Crystal & Space group & Method & Result & measured \\
\hline
AlNbO4 & F-43m & DFT-r2SCAN & average volume per atom 23.6 Å³ per atom & - \\
La2IrAs2 & P63/mmc, hexagonal & DFT-r2SCAN & average volume per atom 25.2 Å³ per atom & - \\
GaCr(HF2)F5 & Pc, monoclinic & r2SCAN+U & formation energy per atom -2.69 eV per atom & - \\
TaO2Cl & P4/mmm, tetragonal & DFT-HSE06 & theoretical minimum vertical gap between the valence and conduction bands 3.94 eV & - \\
Hf2Ni3Be & P63/mmc, hexagonal & DFT-r2SCAN & ρ 11.42 g/cc; E_compound − E_competing phases 52 meV per atom; cohesive energy (E_coh) 5.52 eV per atom; density of states at the Fermi level 0.69 per eV per atom & - \\
RbSrBr3 & Pnma & DFT-r2SCAN & ρ 3.54 g/cc; E_compound − E_competing phases 9 meV per atom; cohesive energy (E_coh) 3.57 eV per atom & - \\
ordered In1.5Al0.5Te3 & Pm, monoclinic & DFT-r2SCAN & shear modulus 6 GPa; elastic modulus (E) 16 GPa & - \\
Cs2AuCrCl6 & Fm-3m & r2SCAN+U+rVV10 & ρ 4.63 g/cc; E_compound − E_competing phases 96 meV per atom & - \\
NO2Br & Pnma, orthorhombic & r2SCAN+rVV10 & magnetic moment 0.00 μB per atom & - \\
Cs2Cd3Te4 & P42/nnm & r2SCAN+rVV10 & ρ 5.49 g/cc; E_compound − E_competing phases 19 meV per atom; cohesive energy (E_coh) 2.58 eV per atom & Cs2Cd3Te4 (phase not stated): density 5.54 g/cm³ \\
GdNiB4 & Cmmm, orthorhombic & DFT-r2SCAN & ρ 7.33 g/cc; E_compound − E_competing phases 87 meV per atom; cohesive energy (E_coh) 6.10 eV per atom; density of states at the Fermi level 0.30 per eV per atom & - \\
Cs2AgBiCl6 double perovskite & Fm-3m, cubic & G0W0 from HSE06 & min. Eg^dir (G0W0, HSE06 start) 4.88 eV; difference between the lowest direct and fundamental band gaps (E_dir − Eg) from G₀W₀ on top of HSE06 1.11 eV & - \\
Cs7Ni2F11 & I4/mmm, tetragonal & DFT-PBEsol & magnetic moment 0.00 μB per atom & - \\
Zr2SnGeTe2 & I4/mmm, tetragonal & DFT-r2SCAN & magnetic moment 0.00 μB per atom & - \\
Ba2PtAuBi6 & Fm-3m, cubic & r2SCAN+rVV10 & formation energy per atom -0.24 eV per atom & - \\
La3CI6 & P-1, triclinic & r2SCAN+rVV10 & average volume per atom 39.4 Å³ per atom & - \\